With r2SCAN, we obtain for the (110) ordered Hf0.6Zr0.4C surface [I4/mmm, no. 139] (6.9 Å thick layer) an E_vac − E_F of 3.77 eV. With r2SCAN, we obtain for the (110) surface of Ru3Pt5 [P4/mmm] (9.6 Å film) an E_vac − E_F of 5.40 eV. Calculations on the (110) IrLa2Pd surface [Fm-3m, no. 225] (7.6 Å thick layer) with r2SCAN yield an E_vac − E_F of 2.95 eV. Calculations on a (10-11) film of Pt2Sn5 (about 8 Å thick, with Pb for the outermost Sn) with PBEsol yield an E_vac − E_F of 3.97 eV. With HSE06, we obtain for the (110) In5Pt surface [I4/mcm, no. 140] (7.0 Å thick layer) an E_vac − E_F of 4.03 eV. Calculations on a slab cut parallel to the (100) plane of AlCu5Zn2 (approximately 7 Å in thickness, {110}-oriented in the parent tetragonal frame, indium in place of the outermost aluminum) with GAM yield an E_vac − E_F of 4.17 eV. Calculations on the (001) surface of In3Te [Pnma] (12.9 Å film) with HSE06 yield an E_vac − E_F of 3.89 eV. Calculations on a (001) film of Ni4Au2Sn7 (about 8 Å thick (on the ordered crystal's own axes), with Pb for the outermost Sn) with OFR2 yield an E_vac − E_F of 4.38 eV. Calculations on the (100) surface of TiNiGeSi [Pmn21] (5.8 Å film) with r2SCAN yield an E_vac − E_F of 4.49 eV. Calculations on a slab cut parallel to the (110) plane of LaO (approximately 10 Å thick) with HISS (remark: doubtful: this k-mesh is coarse for a metal) yield an E_vac − E_F of 2.31 eV. Calculations on the (001) surface of AuCu3In [Imma] (12.7 Å film) with GAM yield an E_vac − E_F of 4.08 eV. With HSE06, we obtain for the (10-10) Ni2Si surface [P-62m, no. 189] (5.5 Å thick layer) (remark: doubtful) an E_vac − E_F of 4.87 eV. In experiments on Ni2Si (Pnma), the work function is 4.94 eV. With PBEsol, we obtain for the (100) GaIn3N6Sc2 surface [C2/m, no. 12] (4.8 Å thick layer) (remark: doubtful) an E_vac − E_F of 4.01 eV. Calculations on a 2D sheet of S6SnTaTi [Cm, no. 8] (thickness of 2 layers) with LDA yield an E_vac − E_F of 5.87 eV. Calculations on the (010) Nb3Pd surface [Cmmm, no. 65] (4.4 Å thick layer) with PBEsol yield an E_vac − E_F of 4.38 eV. Calculations on a (110) film of RuPdGa2 (about 9 Å thick) with HSE06 (remark: doubtful) yield an E_vac − E_F of 4.79 eV. Calculations on the (11-20) AgSbSn2 surface [R-3m, no. 166] (8.4 Å thick layer) with PBEsol yield an E_vac − E_F of 4.26 eV. Calculations on P substituting for Se (3-fold site) in a sheet of PtTa2S2Se4 (8.33% P) with PBEsol (remark: doubtful) yield an E_vac − E_F of 5.33 eV. Calculations on a (10-10) film of LaRuZn (about 12 Å thick (on the ordered crystal's own axes)) with optB88-vdW yield an E_vac − E_F of 3.10 eV. With PBEsol, we obtain for the (001) CoFe2Pt3 surface [P2/m, no. 10] (13.0 Å thick layer) an E_vac − E_F of 5.29 eV. Calculations on the (111) Ca6IrSr2 surface [Fm-3m, no. 225] (6.5 Å thick layer) with r2SCAN yield an E_vac − E_F of 2.71 eV. Calculations on a Cl(S) center (site 2 of 2) in a sheet of ordered W0.75Mo0.25STe (sublattice concentration 1/12) with BEEF-vdW (remark: doubtful) yield an E_vac − E_F of 4.13 eV. Calculations on the (0001) GaRhZn2 surface [P6_3/mmc, no. 194] (15.8 Å thick layer) with TM yield an E_vac − E_F of 4.22 eV. With r2SCAN, we obtain for the (11-20) N2YZr surface [R-3m, no. 166] (13.2 Å thick layer) an E_vac − E_F of 2.26 eV. With HISS, we obtain for the (11-20) BaCu2Ni surface [R-3m, no. 166] (4.2 Å thick layer) an E_vac − E_F of 3.33 eV. With PBEsol, we obtain for the (11-20) AlLaSi2 surface [P-3m1, no. 164] (4.2 Å thick layer) an E_vac − E_F of 3.89 eV. With HSEsol, we obtain for the (110) surface of Y3ScAl4 [P4/mmm] (12.4 Å film) an E_vac − E_F of 3.59 eV. Calculations on the (11-20) AuNi3Sn6 surface [R-3m, no. 166] (8.5 Å thick layer) with r2SCAN yield an E_vac − E_F of 4.57 eV. Calculations on the (101) Hf5RhSb2 surface [I4/mcm, no. 140] (12.2 Å thick layer) with r2SCAN+D3(BJ) yield an E_vac − E_F of 3.76 eV. Calculations on the (110) CoCu2Pt surface [P4mm, no. 99] (7.5 Å thick layer) with r2SCAN yield an E_vac − E_F of 4.82 eV. Calculations on the (001) surface of AgCu [Cmmm] (6.9 Å film) with LDA yield an E_vac − E_F of 4.33 eV. Calculations on the (10-11) Au3Pt2 surface [R-3m, no. 166] (9.8 Å thick layer) with SG4 yield an E_vac − E_F of 5.32 eV.